Calculated properties

We ran r²SCAN+rVV10 on a substrate-free Hf0.5Zr0.5O2 film 4 cation layers thick, cut parallel to the (110) plane of the tetragonal P42/nmc crystal (indexed with a = 3.6 Å, b = 3.6 Å, c = 5.2 Å, alternating Hf/Zr layers, coverage of 2 H2O per 26 Å² surface cell on each side) (remark: not checked against measurements; the bare film was held to its symmetry; sensitive to the arrangement of H) and found that its change in ionization potential relative to the bare film (from the bulk VBM, averaged over both surfaces) is -2.41 eV. When the band of the symmetric Si-O stretch of OH bonded to Si (mixed with the motion of the slab's own bonds; one mode per cell) at the reacting site after the step O-H* + SiMe3Cl → O-SiMe3* + HCl on amorphous SiO2 with a surface OH density of 4.1 nm⁻² (1.5 nm² surface cell) is calculated with r²SCAN+rVV10 (remark: such values missed their lab check in r2SCAN+rVV10; one small patch, and a learned potential made the glass; the product may have lower forms), the wave number (harmonic) is 905 cm⁻¹.